Simulation summary

Crystal, Space group, Case, Functional, Remark, Result
Cd2AsCl, "P3m1, No. 156", -1% biaxial strain in the (0001) plane, PBE, -, calculated Eg 0.0 eV
MoVS2Se2, "P3m1, No. 156", "+3% biaxial strain in the (0001) plane, other dimensions held", PBE+D3(BJ), -, magnetization M 0.1 Bohr magnetons per atom
vanadium dioxide, "Imma, No. 74", -, MS2, doubtful: it includes the strain energy of another functional's geometry, relative total energy (I4/mmm phase taken as zero) 26.96 meV per atom
Pb2ZrSnO6 (lead zirconium tin oxide), "Amm2, No. 38", +1% biaxial strain in the (001) plane, PBEsol, -, lattice parameter a 4.168 angstrom; lattice constant b 8.292 angstrom; lattice parameter c 8.237 angstrom; theoretical density 8.402 g cm⁻³; ⟨dNN⟩ 2.142 angstrom; d_min(Sn–first shell) 1.997 angstrom
BaTiO2S, "P4/mmm, No. 123", -, PET-MAD-S 1.6+D3(BJ) (machine-learned potential), -, cell volume per atom 16 Å3/atom
BaSrSnZrO6, "Pmmm, No. 47", -, PBE, doubtful: it includes the strain energy of another functional's geometry, ΔEf -2.7 eV per atom
Ge3C5, "P-43m, No. 215", -, HSEsol, -, calculated Eg 2.0 eV
magnesium germanium nitride, "Pna2_1, No. 33", on the lattice of MgSiN2, PBEsol, -, lowest Γ-point phonon frequency excluding acoustic modes (imaginary reported as negative) 151.3 cm^-1; average high-frequency dielectric constant 4.744; directionally averaged long-wavelength refractive index 2.178